First-principles data

Calculations on orthorhombic PdS2 (Pbca) with r2SCAN+rVV10 yield a bulk over shear modulus of 1.98, a longitudinal sound speed of 4.24 km/s, a transverse sound speed of 2.33 km/s, a mean sound speed of 2.60 km/s, a Debye temperature of 289 K and a minimum lattice thermal conductivity of 0.69 W/(m K). Calculations on ScZnZr$_2$ (I4/mmm) with r2SCAN (remark: metallic, and in good metals electrons carry most of the heat) yield a bulk over shear modulus of 1.88, a longitudinal sound speed of 5.06 km/s, a transverse sound speed of 2.82 km/s, a mean sound speed of 3.14 km/s, a Debye temperature of 339 K and a minimum lattice thermal conductivity of 0.78 W/(m K). Calculations on rhombohedral Sb (R-3m) with r2SCAN+rVV10 yield a bulk over shear modulus of 1.39, a longitudinal sound speed of 3.45 km/s, a transverse sound speed of 2.09 km/s, a mean sound speed of 2.31 km/s, a Debye temperature of 220 K and a minimum lattice thermal conductivity of 0.43 W/(m K). Experimentally, it has a longitudinal speed of sound of 3420 m/s, a transverse speed of sound of 1.73 km/s (293 K) and a Debye temperature of 211 K (low-temperature value). With r2SCAN, we obtain for HgMgS$_2$ (I$\bar{4}$2d) a bulk over shear modulus of 3.33, a longitudinal sound speed of 4.08 km/s, a transverse sound speed of 1.89 km/s, a mean sound speed of 2.13 km/s, a Debye temperature of 219 K and a minimum lattice thermal conductivity of 0.52 W/(m K). With r2SCAN, we obtain for C$_2$GdRu (Cmcm) (remark: metallic, and in good metals electrons carry most of the heat) a bulk over shear modulus of 1.83, a longitudinal sound speed of 5.85 km/s, a transverse sound speed of 3.29 km/s, a mean sound speed of 3.66 km/s, a Debye temperature of 461 K and a minimum lattice thermal conductivity of 1.2 W/(m K). With r2SCAN, we obtain for AsCaSY (R3m) a bulk over shear modulus of 1.42, a longitudinal sound speed of 5.64 km/s, a transverse sound speed of 3.40 km/s, a mean sound speed of 3.76 km/s, a Debye temperature of 387 K and a minimum lattice thermal conductivity of 0.83 W/(m K). With r2SCAN, we obtain for Ca$_2$O$_6$PtRh (C2/m) a bulk over shear modulus of 2.19, a longitudinal sound speed of 6.31 km/s, a transverse sound speed of 3.36 km/s, a mean sound speed of 3.76 km/s, a Debye temperature of 499 K and a minimum lattice thermal conductivity of 1.4 W/(m K). With r2SCAN, we obtain for Pd$_2$ScSn$_2$Ta (Pmn2$_1$) a bulk over shear modulus of 2.21, a longitudinal sound speed of 4.78 km/s, a transverse sound speed of 2.54 km/s, a mean sound speed of 2.84 km/s, a Debye temperature of 308 K and a minimum lattice thermal conductivity of 0.73 W/(m K).